First-principles data

At the DFT-PBEsol level, the band of the bend of OH bonded to Hf and Si (one mode per cell) at the reacting site before the step O-HfCl3* + H → O-HfCl2* + HCl (earlier: HfCl4 binds at O-H and loses Cl as HCl) on OH-terminated α-cristobalite SiO₂(101) with 4.9 single Si-OH groups per nm² (slab model with a cell area of 1.6 nm²) (remark: not checked against measurements) shows an integrated IR absorption intensity per cell, polarised along the surface normal of 100 km/mol.